First-principles data

WOCl3 on Si-terminated tetragonal WSi2(112) with 12.1 preadsorbed O atoms per nm², slab cell with a surface area of 1.24 nm² by rev-vdW-DF2 (remark: the surface itself rearranges; the layer rearranges into a higher form than its reference, and a lower one may exist; an adsorbed state may be short-lived; may include a further rebuilding of the surface) → net QTAIM charge on the adsorbate -2.29 e, Δφ on adsorption 0.21 eV, ω_max of the adsorbate (harmonic) 632 cm⁻¹
h-boron nitride in No. 194, N-vacancy pair (N_{B}–V_{B}), at the measured lattice, charge -2, spin 1/2, about C1 symmetry, nucleus: N with 1 N at 1.42 Å and 2 B at 1.44 to 1.47 Å, 1.42 Å from the atom with the most spin by hybrid DFT (HSE06) → smallest-magnitude principal value of the ¹⁴N hyperfine tensor 2.53 MHz, ¹⁴N HFC principal value A_ii (second largest in magnitude) -3.54 MHz, ¹⁴N HFC tensor principal value of greatest magnitude -3.91 MHz, core spin-polarisation contribution to the ¹⁴N Fermi contact term -1.20 MHz
GaP (F-43m) with Si on 6.25% of the Ga sites (1.5×10²¹ cm⁻³), periodic array of neutral dopants, at the undoped r2SCAN lattice, no spin-orbit coupling by DFT (r2SCAN) (remark: the same calculation in HSE06 missed its lab check; the sampled k-points may miss some valleys) → Drude effective mass of the pure host with as many conduction electrons on a homogeneous positive background 0.401 m_0, unscreened plasma energy E_p of the undoped host with an equal conduction-electron density on a uniform positive background 2.30 eV
amorphous 3:2:1 indium-gallium-zinc oxide, Zn atom (bonded to 4 O; 3.46 Å from the defect) at an O vacancy holding one H (charge +1; as H on metal; the missing O was bonded to 2 In and 1 Ga; nearest metals In at 1.9 Å, In at 2.1 Å, Ga at 2.7 Å, Ga at 3.1 Å and Ga at 3.4 Å) by DFT (r2SCAN) (remark: such values missed their lab check; a learned potential made the glass) → QCC C_Q for Zn-67 22.8 MHz, asymmetry parameter η of the electric field gradient tensor 0.30
4H-silicon carbide in No. 186, Si-C pair (Si_{C}–C_{i}), lowest-energy structure taken separately for each charge by DD-r2SCAN (remark: not checked against measurements) → lowest principal elastic dipole moment at charge 0 (positive sign: defect expands the lattice) 14.4 eV, median of the three elastic dipole tensor eigenvalues for the defect with charge 0 (positive when the crystal tends to expand) 31.8 eV, largest principal value of the elastic dipole tensor in charge state 0 (positive for lattice expansion) 57.6 eV
monoclinic hafnia in No. 14, Lu-Ta pair (Lu_{Hf}–Ta_{Hf}), charge +1, spin 1/2, about C1 symmetry, nucleus: O with 3 Hf at 2.03 to 2.16 Å, 2.74 Å from the atom with the most spin by hybrid DFT (HSE06) → ¹⁷O A-tensor eigenvalue of smallest magnitude 0.22 MHz, ¹⁷O HFC principal value A_ii (second largest in magnitude) 0.61 MHz, principal component of A(¹⁷O) with the largest absolute value -31.7 MHz, A_iso^core(¹⁷O) 9.00 MHz
gaseous RhCl(PF3)2, name: chlorobis(trifluorophosphine)rhodium by binary-encounter-Bethe (BEB) theory on G0W0 levels//ωB97X-D3(BJ) (remark: not checked against measurements) → electron-impact total ionization cross section (TICS) at 70 eV 20.4 Å², electron-impact total ionization cross section (TICS) at 100 eV 20.9 Å², electron-impact total ionization cross section (TICS) at 200 eV 18.0 Å², electron-impact total ionization cross section (TICS) at 500 eV 11.4 Å², electron-impact total ionization cross section (TICS) at 1000 eV 7.13 Å²
oxygen vacancy (V_O) in the vicinity of the Si2N2O/Si(001) interface, 0.3 Å from interface 1 in a-Si2N2O, coordinated by 2 Si by HISS (remark: one site in one model; shallow levels aren't counted; includes a wider rearrangement of the stack) → equilibrium charge state at E_F = E_VBM of Si 2 e, equilibrium defect charge for the Fermi level at E_C of Si 0.00 e
amorphous ternary oxide containing indium and gallium in a mole ratio of 1 to 5, Ga atom (with a share of the trapped electrons; neighbours O at 1.94, 1.95, 1.99 and 2.14 Å; nearest metal Ga at 2.44 Å; 1.71 Å from the defect) at an O vacancy with one H 3.0 Å away (charge -1; as H on metal; the missing O was bonded to 3 Ga; the metals nearest to the vacant site are Ga at 1.4 Å, Ga at 1.7 Å, Ga at 2.2 Å, Ga at 3.5 Å and Ga at 3.5 Å) by DFT (r2SCAN) (remark: a learned potential made the glass; metals trap two of the electrons, and in HSE06 such forms are almost never as stable as charge +1; includes a lasting rearrangement of the glass) → sphere-projected s population difference for the same atom (defective minus defect-free) 0.07
amorphous MgSiO3, one N2 molecule, at one cell's bottleneck, in a ring of 2 Mg, 4 Si and 6 O atoms, centred 1.88 Å from the nearest atom of the undisturbed glass, closest contact N to O 2.25 Å, at the transition state by r2SCAN+rVV10 (remark: a learned potential made the glass; a lower path may be missing) → QTAIM charge of the molecule -0.17 e, molecular bond length 1.118 Å, max. atomic displ. (host atoms) 0.53 Å, distortion energy of the glass matrix 1.36 eV
reaction Al(MeCp)I2* → AlI2* + (MeCp)* on Al-terminated D023-ZrAl3(110) by optB88-vdW//rev-vdW-DF2 (remark: this method puts whole depositions too far uphill) → ΔE of reaction with adsorbates at infinite separation -0.10 eV
short-circuited Pt(111)/Hf0.5Zr0.5O2(111)/Pt(111) capacitor with the film in the ferroelectric Pca2_1 phase, 6 cation planes thick, ordered alloy, fcc Pt strained to fit the film, abrupt single-domain model, polarization counted from cubic fluorite, with 1 O removed for each outermost cation at its top interface, at the top electrode by PBEsol on r2SCAN+rVV10 geometries (remark: the same calculation in r2SCAN+rVV10 missed its lab check; an electrode reconstructed; includes any change in the interface's bonding) → n-type Schottky barrier for P away from the electrode relative to P toward it 0.38 eV
zinc-blende SiGe in F-43m, Ga on Si's site next to a vacancy of Si, an ordered alloy, charge 0, spin 1/2, about C1 symmetry, nucleus: Ge with 3 Si at 2.40 to 2.41 Å, with the most spin by hybrid DFT (HSE06) (remark: the isotropic part lacks core polarization) → ⁷³Ge hyperfine principal value A_1 (ordered by increasing magnitude) -120 MHz, ⁷³Ge hyperfine principal value A_2 (ordered by magnitude) -121 MHz, principal component of A(⁷³Ge) with the largest absolute value -180 MHz
amorphous 10:1:1 indium-gallium-zinc oxide, O atom (neighbours In at 2.04 Å (which has 5 O), In at 2.11 Å (5 O), In at 2.14 Å (5 O); 2.62 Å from the defect) at an O vacancy (charge +2; the missing O was bonded to 4 In; nearest metals In at 2.1 Å, In at 2.4 Å, In at 2.4 Å, In at 2.7 Å and In at 3.6 Å), convolved with a 1 eV broadening function, energies calibrated on the observed peak of ZnO by r2SCAN with half a core hole (remark: not checked against measurements; a learned potential made the glass) → X-ray absorption cross-section σ at O K-edge peak 1 of 4 0.91 Mb, O K-edge XAS peak cross-section (peak 2 of 4) 0.94 Mb, σ_peak (O K-edge XAS, peak 3 of 4) 0.69 Mb, σ_peak (O K-edge, peak 4 of 4) 0.58 Mb
the first transition state in the aqueous oxidation of the Cd-Se bond of Cd(OH)(H2O)2-SeH (a cluster model of CdSe) by H2O2, 3 further explicit waters, etchant at 1 mol/L, multistep oxidation; at this point: Cd-O forms and 2 H transfers by B3LYP-D4/C-PCM → Cd-Se bond distance (bond to the leaving group) 2.582 Å, imaginary frequency magnitude 630 cm⁻¹, forming Cd–O bond distance 2.687 Å, ∠(incoming group···central atom–leaving group) 88 °
a vacancy of Sn beside an adatom of H in free-standing monolayer 1T-SnS2 by hybrid DFT (HSE06) → equilibrium charge state at midgap 1 e, highest accessible stable charge state q 1 e, lower end of the range of stable charges -1 e
unsupported 6-cation-layer Hf0.5Zr0.5O2 (101) slab cleaved from the tetragonal P42/nmc phase, Miller indices w.r.t. a = 3.6, b = 3.6, c = 5.2 Å, alternating Hf/Zr planes, clean, 1 V_O and 1 Ca_Hf per 45 Å², dopants in the outermost cation plane by r2SCAN+rVV10 (remark: not checked against measurements; the doped film is only metastable) → mean effective coordination number (ECoN) of Ca 6.6, avg. bond length (Ca) 2.409 Å, average Bader charge of Ca 1.62 e, d_min(Ca–V_O) 4.03 Å, average change in bond vectors far from the dopants 0.01 Å
clean Ir(111), C atom (bonded to 2 H and 2 C; one of 2 alike) of intact adsorbed (1,3-cyclohexadiene)(methylcyclopentadienyl)iridium, adsorbed at an areal density of 0.98/nm² by PBEsol ΔSCF on r2SCAN+rVV10 geometries (remark: not checked against measurements; partly dissociated, with a bond stretched by over 18%; the hole is probably overscreened in this small cell; a charge-transfer final state, so the main line may lie higher) → core-level C 1s binding-energy shift (relative to C bonded to 2 H and 2 C in gaseous Ir(MeCp)(chd), after adding the adsorbate-free surface's work function) 0.61 eV
the reaction AlH3(N(CH3)3)* → AlH3* + N(CH3)3* on Mo(110) precovered with 5.3 I per nm², 1.12 nm² cell by rev-vdW-DF2 (remark: this method missed its lab check on clean surfaces' barriers; it may split as it lands; the layer rearranges into a higher form than its reference, and a lower one may exist; no saddle, and the path may rise further) → top of the proposed energy profile, referenced to the adsorbed reactant 1.58 eV
anatase TiO2(001) hydroxylated to 4.7 terminal OH groups/nm², O atom (in CH3O3S; bonded to S, and to Ti of the surface; one of 2 alike) of reacted MeSO3H (split into CH3O3S (on Ti) and H (on O)), adsorbed at an areal density of 0.78/nm² by r2SCAN+rVV10 (remark: the real surface's full reconstruction is left out; other products may be lower) → oxygen–sulfur bond length 1.47 Å, adsorbate–substrate bond distance d(O–Ti) 2.19 Å, perpendicular height above the outermost heavy atom of the adsorbate-free substrate 0.5 Å
gas-phase dissociative electron attachment e⁻ + NbPhF4 → NbPhF3 + F⁻ by ωB97M-V//ωB97X-D3(BJ) (remark: not checked against measurements) → thermochemical threshold at 0 K 1.99 eV
clean Si(001)-2×1, band of the rock of GeH3 bonded to Si (mixed with the motion of the slab's own bonds; 2 modes per cell) at the reacting site after the step GeH4(g) → GeH3* + H* (at the two atoms of one dimer (bare Si and bare Sn)), 2.4 nm² cell by r2SCAN+rVV10 (remark: the product may have lower forms) → lowest harmonic frequency in the band 469 cm⁻¹, ω_harm (highest mode of the band) 473 cm⁻¹
(111) MgO/ZnO superlattice in the rock-salt structure, alternating 1 and 1 cation planes, zero stress by HSE06 on r2SCAN+rVV10 geometries (remark: not checked against measurements) → ΔE vs. 0.5 rocksalt MgO + 0.5 wurtzite ZnO 128.9 meV per formula unit
the sublimation 1/2 Zr2(C6H15NSi)2(NMe2)4(s) → ZrC10H27N3Si(g) (C6H15NSi has SMILES CC[Si]([N-2])(CC)CC), molecular crystal, space group P21/c, 2 formula units per primitive cell, hypothetical packing copied from the Ti analogue by r2SCAN-D4//rev-vdW-DF2 (remark: the same calculation in rev-vdW-DF2 missed its lab check on differences between like compounds) → vibrationless sublimation energy Δ_subE at 0 K 308.1 kJ mol⁻¹, enthalpy change on sublimation at 298 K 305.7 kJ mol⁻¹